First-principles data

wurtzite AlN co-doped with Mg (16.7% of cation sites) and Hf (16.7% of cation sites), (0001)-oriented film at -2% biaxial strain, single Al32Mg8Hf8N48 special quasirandom structure, lowest unconstrained polarization-switching path found for 48 formula units | GGA-PBEsol (remark: not checked against measurements) | energy barrier for polarization reversal 67.0 meV per formula unit
amorphous GaZnO_x (Ga/Zn = 1/2), Ga atom (bonded to 4 O; 2.50 Å from the defect) at interstitial H (charge -1; as H on metal; nearest metals Zn at 1.6 Å, Zn at 1.7 Å, Ga at 2.5 Å, Zn at 2.9 Å and Zn at 2.9 Å) | r²SCAN (remark: such values missed their lab check; a learned potential made the glass; usually not the lowest form at this charge; includes a lasting rearrangement of the glass) | ⁷¹Ga quadrupole coupling C_Q (eQV_zz/h) 11.6 MHz | EFG tensor asymmetry 0.35
amorphous In-Ga-Zn-O (In:Ga:Zn = 2:3:1), 36 Ga atoms, quenched, defect-free, sample ID 3 | r²SCAN (remark: not checked against measurements; a learned potential made the glass) | initial-state σ(ΔEB) of Ga 1s across atoms 0.27 eV | initial-state min(EB) − ⟨EB⟩ for Ga 1s -0.58 eV | initial-state EB,max − ⟨EB⟩ for the Ga 1s level of these atoms 0.55 eV
interstitial O in a stack of amorphous Al2O3 between TiN(001) electrodes with 5.2 more O per nm², 3.6 Å from the electrode's outer plane at interface 1, in the amorphous Al2O3, 8.6×10¹³ per cm² | HSE06 (remark: one site in one model; includes another atom's leaving its site; includes a wider rearrangement of the stack; only one void was searched; not checked against measurements) | formation energy at the Fermi energy of the electrode, using the O2 molecule as the chemical potential reference -1.70 eV
GaSb (F-43m) with In on 3.12% of the Ga sites (5.5×10²⁰ cm⁻³), periodic array of neutral dopants, at the undoped r2SCAN+rVV10 lattice, no spin-orbit coupling | LAK on r2SCAN geometries (remark: not checked against measurements) | number of mobile carriers per dopant in the bands of the host 0.00
perovskite-structured CdHfO3, fully relaxed, R3c, pseudocubic setting, a ≤ b ≤ c | LDA (remark: the same calculation in r2SCAN+rVV10 missed its lab check) | soft-mode frequency (E ∥ a) 180 cm⁻¹ | soft-mode frequency along the b axis 180 cm⁻¹ | a-axis soft-mode contribution normalized to the a-axis ionic dielectric constant 0.13 | b-axis soft-mode contribution normalized to the b-axis ionic dielectric constant 0.13
gaseous EtPO3H2, name: ethylphosphonic acid | binary-encounter-Bethe (BEB) theory on G0W0 levels//ωB97X-D3(BJ) (remark: not checked against measurements) | total cross section for ionization by electron impact at 100 eV 13.8 Å² | total cross section for ionization by electron impact at 200 eV 11.4 Å² | total cross section for ionization by electron impact at 500 eV 6.94 Å² | total cross section for ionization by electron impact at 1000 eV 4.26 Å²
clean germanium (111) surface with a 2×2 array of adatoms, reaction Si3H8(g) → Si3H7* + H* (dissociative adsorption; Si3H7 goes to the Ge rest atom and H to the Ge adatom) at an adatom and the nearest rest atom (bare Ge and bare Ge), 1.66 nm² surface cell | r2SCAN+rVV10 | ZPE(TS) − ZPE(adsorbed state) -0.05 eV | zero-point vibrational contribution to the energy of the activated complex, relative to the separated reactants -0.05 eV | zero-point energy correction to the adsorption energy before reaction 0.00 eV | change in zero-point energy from the separated reactants to the product 0.00 eV